We ran r2SCAN+rVV10 on rescaled rev-vdW-DF2 geometries on Si-terminated Mo3Si(110) with subsurface interstitial H (least strongly bound atom of the H adlayer (10.3 nm⁻², 7 per cell), lowest-energy site at a depth of 2.15 to 4.3 Å, other adatoms remaining on the surface) (remark: the same calculation in rev-vdW-DF2 missed its lab check on pure metals) and found that its E_rel with respect to H_ads is 1.16 eV. We ran RPBE on rescaled rev-vdW-DF2 geometries on subsurface interstitial H under the Si-terminated MnP-type RhSi(011) surface (axes b < a < c, the most weakly bound atom of an adsorbed layer of 10.1 H atoms/nm² (8 per cell), with the others left on the surface, most stable site up to 2.15 Å deep) (remark: the same calculation in rev-vdW-DF2 missed its lab check on pure metals) and found that its E_rel with respect to H_ads is 0.87 eV.